Within GGA-PBEsol, the (110) surface of SnSiGe2 in Imm2 (film thickness: 11.8 Å, termination: H) is found to have an E_vac − E_CBM of 3.56 eV.
The (010) surface of BaHOBr in Pnma (6.5 Å film) was studied in r2SCAN+rVV10, where its E_vac − E_CBM equals 1.24 eV.
The (110) surface of Cs5AgBr4 in I4/mmm (film thickness 7.2 Å) was studied in PBEsol+D3, where its E_vac − E_CBM equals 0.97 eV.
The (110) surface of Pb4SnS5 in I4/m (film thickness 19.7 Å) was studied in HSE06 hybrid DFT, where its E_vac − E_CBM equals 3.36 eV.
Within GGA-PBEsol, the (11-20) surface of SrHfSb2 in R-3m (8.4 Å film) is found to have an E_vac − E_CBM of 3.75 eV.
A sheet of tetragonal BiOBr in P4/nmm (2 layers) was studied in rev-vdW-DF2, where its E_vac − E_CBM equals 5.11 eV.
Within HSE06 hybrid DFT, the (010) surface of InGaSb2 in Pmn21 (film thickness 18.0 Å) is found to have an E_vac − E_CBM of 3.90 eV.
Within rev-vdW-DF2, a 2D sheet of Ge2SeTe in Pmc21 (layer count 1) is found to have an E_vac − E_CBM of 3.68 eV.
Within HSE12, the (100) surface of Ba4SbI5 in C2/m (film thickness 10.1 Å) is found to have an E_vac − E_CBM of 2.23 eV.
The (100) surface of CsRbPdS2 in Imm2 (film thickness 11.0 Å) was studied in mTASK, where its E_vac − E_CBM equals 1.01 eV.
Within GGA-PBEsol, the (100) surface of InSb in P42/mnm (film thickness 11.9 Å) is found to have an E_vac − E_CBM of 4.31 eV. Experiment gives InSb (phase not stated) an electron affinity of 4.59 eV (77 K).
Within r2SCAN meta-GGA, the (001) surface of monoclinic Y2O3 in C2/m (film thickness 5.6 Å) is found to have an E_vac − E_CBM of 1.47 eV. Experimentally, Y2O3 (Ia-3) has an electron affinity of 1.84 eV.
Within mTASK, the (100) surface of In3Al2P4As in C2 (13.6 Å film) is found to have an E_vac − E_CBM of 3.40 eV.
Within r2SCAN+rVV10, the (001) surface of alpha-TeVO4 (film thickness 6.0 Å) is found to have an E_vac − E_CBM of 3.87 eV.
The (010) surface of Tl2ZrSe3 in P21/m (film thickness 4.0 Å) was studied in r2SCAN+rVV10, where its E_vac − E_CBM equals 3.63 eV.
Within HSE06 hybrid DFT, the (100) surface of Ag2CdSiTe4 in I-42m (film thickness 9.4 Å) is found to have an E_vac − E_CBM of 4.56 eV.
A 2D sheet of Mn3PtS8 in R-3m (2-layer) was studied in r2SCAN+rVV10, where its E_vac − E_CBM equals 5.58 eV.
The (11-20) surface of NaTbS2 in R-3m (film thickness 4.0 Å) was studied in GGA-PBEsol, where its E_vac − E_CBM equals 3.97 eV.
The (11-20) surface of Cs2LiCrBr6 in P-3m1 (film thickness 11.2 Å) was studied in HSE06 hybrid DFT, where its E_vac − E_CBM equals 4.32 eV.
Within optB88-vdW, a 2D sheet of HfTeSe4 in C2/m (3-layer) is found to have an E_vac − E_CBM of 4.98 eV.
Within GGA-PBEsol, the (100) surface of ZnAs2 in P43212 (film thickness 8.0 Å) is found to have an E_vac − E_CBM of 4.45 eV.
The (11-20) surface of NaLiBe2As2 in P-3m1 (film thickness 9.5 Å) was studied in HSE06 hybrid DFT, where its E_vac − E_CBM equals 3.02 eV.
The (010) surface of MgBi2O4 in C2/m (film thickness 8.4 Å) was studied in GGA-PBEsol, where its E_vac − E_CBM equals 3.11 eV.
Within HSE06 hybrid DFT, a sheet of RhTeBr is found to have an E_vac − E_CBM of 5.07 eV.
Within SOGGA, the (10-10) surface of Cs2ThI6 in P-3m1 (14.5 Å film) is found to have an E_vac − E_CBM of 2.37 eV.
Within r2SCAN meta-GGA, the (100) surface of BaZrN2 in P4/nmm (film thickness 4.1 Å) is found to have an E_vac − E_CBM of 1.13 eV.
Within GGA-PBEsol, the (11-20) surface of K3LaBr6 in R-3 (film thickness 8.2 Å) is found to have an E_vac − E_CBM of 2.34 eV.
The (010) surface of Cd4HgS4Se in Imm2 (8.3 Å film) was studied in HSE06 hybrid DFT, where its E_vac − E_CBM equals 4.15 eV.
Within HSE06 hybrid DFT, the (11-20) surface of Ge5S2Se2Te in R3m (film thickness 3.9 Å) is found to have an E_vac − E_CBM of 3.73 eV.
Within DFT-LDA, the Te_S defect (site 1 of 3) in a sheet of Hf2Pt2S3Se5 (1 out of 9) is found to have an E_vac − E_CBM of 5.21 eV.
The (11-20) surface of HgGeSe in P3m1 (7.9 Å film) was studied in r2SCAN meta-GGA, where its E_vac − E_CBM equals 3.92 eV.
A 2D sheet of ScPS4 was studied in GGA-PBEsol, where its E_vac − E_CBM equals 4.62 eV.